Calculated properties

formula; symmetry; system; theory; remark; result
InLuO₃; R3c; -; DFT-r2SCAN; -; bulk modulus B 167 GPa
Se₄SnW; P2/m; -; r²SCAN+rVV10; -; formation enthalpy -0.33 eV per atom
ordered Cd₀.₈Hg₀.₂Te₀.₄Se₀.₆; Cm; -; mBEEF; doubtful: it includes the strain energy of another functional's geometry; formation enthalpy -0.52 eV per atom
CO₂; Pbcn; at 2 GPa; rVV10; -; calculated Eg^dir 6.358 eV